Calculated properties

Compound; Space group; Case; Functional; Result
Ru2TiCN2; I4/mmm; -; DFT-LDA; electronic density of states near the Fermi level (within about 0.2 eV) 1.103 states/eV per atom
MoTeS4; P2/m; +1% equibiaxial strain in (100); hybrid DFT (HSE06); max. atomic spin moment ms 1.893 μ_B
FeSi-type RuSi; P213; -2% biaxial strain in the (111) plane; PET-MAD-S 1.6 (machine-learned potential); V/N 12.8 Å^3/atom
Co2Fe3; C2/m; +2.4% equibiaxial strain in (001); PET-OMat-S (machine-learned potential); "strain energy 14.28 meV/atom; average in-plane stress (tensile positive) 8.074 GPa"
InCdBiCl6; P312; -; PET-OMAD-S (machine-learned potential); B0 17 GPa
BaAg3Ga; I4mm; -; DFT (r2SCAN); enthalpy of formation -0.24 eV per atom
MoNi3Zn2; P4/mmm; -; PET-OMat-S (machine-learned potential); "polycrystalline shear modulus in the Voigt-Reuss-Hill approximation 73.98 GPa; Hill Young's modulus EH 193.9 GPa; C11 287.0 GPa; C12 93.18 GPa; C13 144.2 GPa; C33 202.8 GPa"
CaIrNiSi2; I-4m2; -; hybrid DFT (HSE06); B0 131 GPa